First-principles data

When an ultrathin sheet of S2Zr (P6_3mc) (3L) is calculated with r2SCAN+rVV10 (remark: doubtful), the electron affinity χ is 5.4 eV.
We ran HSE on the (0001) facet of beta-N4Si3 (P6_3/m) (film thickness 5.8 Å) and found that its electron affinity χ is 3.4 eV. When N4Si3 (amorphous) is measured, the electron affinity is 2 eV.
When an ultrathin sheet of Ge2Sc2Se5 (P-3m1) (1L) is calculated with rev-vdW-DF2, the electron affinity χ is 5.1 eV.
We ran r²SCAN on an ultrathin sheet of Br2Cr2OS (remark: doubtful) and found that its electron affinity χ is 5.3 eV.